Ca4ZrPd5 (P4/mmm) was studied in HSE06, where its calculated E_gap equals 0.00 eV.
Mg2Nb2O7 (010) (C2/m) (film thickness 8.7 Å) was studied in vdW-DF-C09, where its E_vac − E_CBM equals 3.22 eV.
A Hf substitutional on Y in YNi2Zn3 (P6/mmm) (on 1 of 6 sublattice sites) was studied in PBEsol, where its energy of substitution equals 0.63 eV.
Within HSE06, Ge substituting for As in Cu3AsS2Se2 (Fmm2) (1 in 4) (remark: doubtful: it includes the strain energy of another functional's geometry) is found to have an energy of substitution of -0.81 eV.
Within r2SCAN, a S substitutional on Se (site 3 of 3) in Ti5Se8 (C2/m) (on 1 of 16 sublattice sites) is found to have an energy of substitution of -0.43 eV.
C substituting for O (next to 2 Sc and 1 Ta) in wolframite-type ScTaO4 (P2/c) (1 in 16) was studied in PBEsol, where its calculated width of the largest electronic gap close to EF equals 1.294 eV and its calculated ε(lowest unoccupied) − ε(highest occupied) equals 0.669 eV.
Within HSE06, YFeIn5 (P4/mmm) is found to have a DOS near EF (about ±0.4 eV) of 0.305 states/eV per atom and a maximum local spin moment of 2.934 μ_B.
The (10-10) surface of D019 Fe3Ge (P63/mmc) (8.8 Å film) was studied in r2SCAN, where its calculated E_gap equals 0.00 eV.
A neutral O interstitial in Cd7ZnTe8 (P3m1) (supercell of 48 atoms) was studied in LDA, where its calculated width of the largest electronic gap close to EF equals 0.517 eV and its calculated ε(lowest unoccupied) − ε(highest occupied) equals 0.517 eV.
Zr substituting for Y in Y2BiO2 (I4/mmm) (1 in 10) was studied in HSE06, where its DOS near EF (about ±0.4 eV) equals 0.109 states/eV per atom.
Neutral Cd on the Te site (next to 1 Cd and 3 Mg) in Mg2Cd3Se3Te2 (Cm) (supercell size: 30 atoms, reference: pure elements) was studied in vdW-DF-C09 (remark: doubtful: it includes the strain energy of another functional's geometry), where its ΔEf equals 4.02 eV.
Mo (molybdenum) was studied in HSE06, where its DOS near EF (about ±0.4 eV) equals 0.476 states/eV per atom.